Within r2SCAN+rVV10, La2Po2O7 [Fd-3m] is found to have a magnetic moment per atom of 0.0 μB per atom.
Within RPBE, the (001) surface plane of Rh6ZnAl5 [Immm] is found to have a ΔE_H (RPBE) of -0.34 eV, a RPBE Ead(OH) of -0.26 eV and a ΔE(*H) − ΔE(*OH) (GGA-RPBE) of -0.07 eV.
Within r2SCAN+rVV10, Na2HI [Cmcm] is found to have a density ρ of 3.01 g/cm^3, a signed distance to the hull of all other phases (positive above) of 44 meV per atom and a cohesive energy of 2.36 eV per atom.
In3AlAs4 [I-42m] was studied in hybrid DFT (HSE06), where its mean atomic volume equals 27 Å³/atom.
Within DFT (r2SCAN), ZnB4N4 [P31m] (no spin) is found to have a mean atomic volume of 12 Å³/atom.
Within DFT (r2SCAN), ZrTaPd6 [P63/mmc] is found to have a bulk modulus of 206 GPa.
Within G0W0 with spin-orbit coupling, RbAlO2 [I-42d] is found to have a calculated electronic band gap of 7.1 eV.
Within DFT (r2SCAN), KZr3O2N2 [P6_3mc] is found to have a bulk modulus of 164 GPa.
Within band alignment in G0W0 (on r2SCAN's bands), the (401) surface plane of Ra2Ba2O(O2)3 [Pmma] is found to have a G₀W₀ ionization energy (IE) of the lowest-energy facet of 4.75 eV and a depth of the G0W0 quasiparticle conduction band edge below the vacuum level of 0.00 eV.
Within DFT (r2SCAN), ordered Ta0.5Nb0.5 [P4_2/mmc] is found to have a cohesive energy of 7.15 eV per atom and a DOS at EF of 0.955 per eV per atom.
La2LuZr4S10 [C2/m] was studied in DFT (r2SCAN), where its mean atomic volume equals 21 Å³/atom.
Within band alignment in G0W0 (on r2SCAN's bands), the (0001) surface of BaMg3CrO4(PO4)2 [P-3] is found to have an ionization energy (G0W0) of 10.64 eV and a G0W0 electron affinity of the most stable surface of 5.31 eV.
CsBe6Si9P15 [C2/m] was studied in hybrid DFT (HSE06), where its calculated electronic band gap equals 1.1 eV.
Within DFT (PBEsol), LaYSeS [R3m] is found to have a density ρ of 5.88 g/cm^3, a signed distance to the hull of all other phases (positive above) of 55 meV per atom and a DOS at EF of 0.21 per eV per atom.
O in dilute solid solution in YHfN2 [I4_1/amd] was studied in DFT (r2SCAN), where its enthalpy of solution of O substituting for N equals -5.22 eV, its enthalpy of solution of O substituting for N at the solubility limit equals 0.86 eV and its O_N defect relaxation volume ΔV_rel equals -0.1 Å3.
KLa3Hf4Sb2Te2O24 [P-3] (face: (1 0 4)) was studied in DFT (r2SCAN), where its Wulff-averaged surface energy equals 0.64 J/m^2, its area fraction of the dominant facet family in the Wulff shape equals 57 %, its Wulff shape flatness equals 3.4, its elongation of the Wulff shape equals 1, its sphericity of the Wulff shape equals 0.71 and its E_form (5 nm NP) equals -2.609 eV per atom.
Within r2SCAN+rVV10, Mo2Re3O2N8H5 [Cm] is found to have an enthalpy of formation of -0.6 eV per atom.
Within r2SCAN+rVV10, CaY2Te4 [R-3m] is found to have a shear modulus μ of 17 GPa and a Young's modulus E of 43 GPa.
Within r2SCAN+rVV10, La3AgSiSe7 [P63] is found to have a minimum energy separation to the next conduction band for states near the CBM of 0.37 eV, an effective electron mass mn* in the direction of lowest mass of 0.69 mₑ, an electron effective mass in the heaviest direction of 1.36 mₑ, a magnitude of the exchange splitting of the conduction band edge of 0.00 eV, an energy separation to the next conduction band at the CBM of 0.57 eV and a minimum splitting between the top two valence bands near the VBM of 0.00 eV.
BaLaZn2Si2 [P-3m1] was studied in DFT (r2SCAN), where its mean atomic volume equals 25 Å³/atom.
PdGe4O4 [F-43m] was studied in r2SCAN+rVV10, where its bulk modulus equals 44 GPa.
Within r2SCAN+rVV10, Nb4SiSe8 [P6_3mc] is found to have an enthalpy of formation of -0.9 eV per atom.
CdCoS2 [R-3m] was studied in r2SCAN+rVV10, where its density ρ equals 5.63 g/cm^3, its signed distance to the hull of all other phases (positive above) equals 158 meV per atom and its cohesive energy equals 3.60 eV per atom.
Ti7Al4Bi2 [P21/m] was studied in DFT (r2SCAN) (remark: the magnetic order is undecided), where its magnetic moment per atom equals 0.0 μB per atom.
Sn6As4OS [P1] was studied in DFT (r2SCAN), where its magnetic moment per atom equals 0.0 μB per atom.
Within r2SCAN+rVV10, the (100) surface plane of Cs6KBi3F20 [Fmm2] is found to have an ionization potential of 7.0 eV.
Zr8Ga3C6 [P2/m] was studied in DFT (r2SCAN), where its density ρ equals 6.77 g/cm^3, its cohesive energy equals 6.76 eV per atom and its DOS at EF equals 0.182 per eV per atom.
Within DFT (r2SCAN), SrY3Ge4 [Pmmn] is found to have a mean atomic volume of 24 Å³/atom.
Within DFT (r2SCAN), Ti16Ru15Sb [Fm-3m] is found to have an enthalpy of formation of -0.8 eV per atom.
Within DFT (r2SCAN), TiO [R-3] is found to have a magnetic moment per atom of 0.2 μB per atom.
Within r2SCAN+rVV10, AgBeGaTe3 [P2_12_12_1] is found to have an enthalpy of formation of -0.3 eV per atom.
Within DFT (r2SCAN), the (51-2) surface plane of Ba16Ga6O [C2] is found to have a γ_surf of 0.4 J/m^2.